Ti3Co2Ir3 in P-62m, No. 189
functional: PET-OMat-S (machine-learned potential)
bulk modulus B: 208 GPa

CoAl3 in Cmcm, No. 63
functional: PBEsol
bulk modulus B: 128 GPa

Be8Se7O in P3m1, No. 156
functional: PET-OMAD-S (machine-learned potential)
bulk modulus B: 86 GPa

Ti2AuNiAl2 in P-6m2, No. 187
functional: EAM (force field)
bulk modulus B: 89 GPa

MoNi3Zn2 in P4/mmm, No. 123
functional: PET-OMat-S (machine-learned potential)
bulk modulus B: 171 GPa

CaCdOTe in P6_3mc, No. 186
functional: SG4
bulk modulus B: 52 GPa

TiFeNiAl in F-43m
functional: EAM (force field)
bulk modulus B: 113 GPa

NaZrAsO5 in C2/c, No. 15
functional: PBEsol
bulk modulus B: 66 GPa

Sc2TaAsO8 in Cmmm
functional: HISS
bulk modulus B: 225 GPa

Mg5Ni in P4/mmm, No. 123
functional: PBEsol
bulk modulus B: 47 GPa

NaInZrF6 in P312
functional: PBEsol
bulk modulus B: 22 GPa

Ta4ZnC2S in P-6m2, No. 187
functional: PBEsol
bulk modulus B: 205 GPa